Simulation summary

At the r2SCAN meta-GGA level, FeNiF6 in R-3 (remark: doubtful: the run may have ended in a false, metastable or unconverged electronic or spin state) shows a lowest ω_opt(Γ) (< 0 if imaginary) of -500.2 cm⁻¹.
At the PET-OMat-S (machine-learned potential) level, MgTe in P42/mnm shows a lowest ω_opt(Γ) (< 0 if imaginary) of 19.08 cm⁻¹, a mean κ_lat (T = 300 K) of 4.348 W/mK, a phonon thermal conductivity κph in the plane normal to c at 300 K of 3.914 W/mK, a c-axis lattice thermal conductivity at 300 K of 5.215 W/mK and an average lattice thermal conductivity of the isotopically pure crystal at 300 K of 4.455 W/mK.
According to HSE12, LaYGaSi in F-43m has a lowest ω_opt(Γ) (< 0 if imaginary) of 130.2 cm⁻¹.
At the DFT (PBEsol) level, Cu3Au-type Mn3Ge shows a lowest ω_opt(Γ) (< 0 if imaginary) of 183.9 cm⁻¹.
At the DFT (PBEsol) level, ReIr5 in Cmmm shows a lowest ω_opt(Γ) (< 0 if imaginary) of 114.3 cm⁻¹.
At the optPBE-vdW level, CoPt2Cu in P4/mmm shows a lowest ω_opt(Γ) (< 0 if imaginary) of 78.78 cm⁻¹.
At the SevenNet-0 (machine-learned potential) level, Hg2Zn4S3Se3 in P3m1 shows a lowest ω_opt(Γ) (< 0 if imaginary) of 21.51 cm⁻¹.
At the r2SCAN meta-GGA level, BaCa2MgO in P4/mmm shows a lowest ω_opt(Γ) (< 0 if imaginary) of 87.98 cm⁻¹.
At the PET-OMat-S (machine-learned potential) level, Sn3Te2Se in R32 shows a lowest ω_opt(Γ) (< 0 if imaginary) of -86.62 cm⁻¹.
At the HSE06+D3(BJ) level, SnPtS2Te2 in P3m1 shows a lowest ω_opt(Γ) (< 0 if imaginary) of 35.65 cm⁻¹.
According to HISS, In2Al2P3Sb in R3m has a lowest ω_opt(Γ) (< 0 if imaginary) of 48.72 cm⁻¹.
At the r2SCAN meta-GGA level, AgInTe2O8 in C2/m (+3% biaxial strain in (001), no Poisson relaxation) shows a lowest ω_opt(Γ) (< 0 if imaginary) of 46.29 cm⁻¹.
At the SevenNet-l3i5 (machine-learned potential) level, Lu2Al2GaN5 in R-3m shows a lowest ω_opt(Γ) (< 0 if imaginary) of 59.25 cm⁻¹.
At the HSE06 hybrid DFT level, V2IrC in R3m (-0.5% uniaxial strain along [11-20]) shows a lowest ω_opt(Γ) (< 0 if imaginary) of 133.8 cm⁻¹.
According to HSE06 hybrid DFT, Ta2MoN3 in R32 (-1% uniaxial strain along [0001]) has a lowest ω_opt(Γ) (< 0 if imaginary) of 186.8 cm⁻¹.
According to r2SCAN meta-GGA, VAlO2 in R-3m (remark: doubtful: the cells may be in different spin or electronic states, so their differences needn't come from the stated change) has a lowest ω_opt(Γ) (< 0 if imaginary) of 181.7 cm⁻¹.
According to r2SCAN meta-GGA, Cs2LiInCl6 in P-3m1 has a lowest ω_opt(Γ) (< 0 if imaginary) of 36.12 cm⁻¹.
At the PET-OMat-S (machine-learned potential) level, Zr2TiAu in P4/mmm (ε_biax = +0.8% in the (100) plane) shows a lowest ω_opt(Γ) (< 0 if imaginary) of 83.72 cm⁻¹.
At the DFT (PBEsol) level, rutile HfO2 in P42/mnm (ε_biax = -2% in the (001) plane) shows a lowest ω_opt(Γ) (< 0 if imaginary) of 74.45 cm⁻¹, a mean κ_lat (T = 300 K) of 19.78 W/mK, a phonon thermal conductivity κph in the plane normal to c at 300 K of 17.51 W/mK, a c-axis lattice thermal conductivity at 300 K of 24.32 W/mK and an average lattice thermal conductivity of the isotopically pure crystal at 300 K of 19.85 W/mK. Experiment gives unstrained HfO2 (monoclinic, P21/c) a thermal conductivity of 1.14 W/(m K). Experiment gives unstrained HfO2 (phase not stated) a thermal conductivity of 1.14 W/(m K) (298 to 698 K) and a thermal conductivity of 1.67 W/(m K) (311 K).
According to HSE06+D3, CIN in R3m (under an applied pressure of 4 GPa) has a lowest ω_opt(Γ) (< 0 if imaginary) of 178.5 cm⁻¹.
At the DFT (PBEsol) level, AlGaSb2O8 in P2 (+1% biaxial strain in the (001) plane, other dimensions held) shows a lowest ω_opt(Γ) (< 0 if imaginary) of 164.7 cm⁻¹, a mean electronic dielectric constant ε∞ of 4.540 and a direction-averaged n(0) of 2.131.
At the r2SCAN meta-GGA level, InGaAlSb3 in Cc shows a lowest ω_opt(Γ) (< 0 if imaginary) of 41.91 cm⁻¹.
At the r2SCAN meta-GGA level, SbB3As4 in P-4m2 shows a lowest ω_opt(Γ) (< 0 if imaginary) of -84.97 cm⁻¹.
At the HSEsol+SOC level, MgZnTe2 in I-42d (ε_biax = -1% in the (110) plane) shows a lowest ω_opt(Γ) (< 0 if imaginary) of 53.96 cm⁻¹.
At the r2SCAN meta-GGA level, In2Al3As5 in I-4m2 (on the lattice of Ga2Al3As5) shows a lowest ω_opt(Γ) (< 0 if imaginary) of 37.25 cm⁻¹, a mean electronic dielectric constant ε∞ of 8.976 and a direction-averaged n(0) of 2.996.
At the r2SCAN meta-GGA level, Cu2CdHfS2Se2 in Fmm2 shows a lowest ω_opt(Γ) (< 0 if imaginary) of 49.70 cm⁻¹.
According to HSE06 hybrid DFT, SrSiN2 in I-42d has a lowest ω_opt(Γ) (< 0 if imaginary) of 141.4 cm⁻¹.
At the HSE06 hybrid DFT level, AgZrSe2 in P-3m1 shows a lowest ω_opt(Γ) (< 0 if imaginary) of 51.36 cm⁻¹.
According to DFT (PBEsol), BaLiN in I4mm has a lowest ω_opt(Γ) (< 0 if imaginary) of -172.4 cm⁻¹.
According to SevenNet-l3i5+D3(BJ) (machine-learned potential), Na2Li2SnO4 in C2/m has a lowest ω_opt(Γ) (< 0 if imaginary) of 148.6 cm⁻¹.
At the DFT-LDA level, PbCdSn2Se4 in P2/m (+1.6% biaxial strain in the (001) plane) shows a lowest ω_opt(Γ) (< 0 if imaginary) of 36.27 cm⁻¹.
According to PET-OMat-S (machine-learned potential), MgCuGa in P-62m has a lowest ω_opt(Γ) (< 0 if imaginary) of 90.87 cm⁻¹.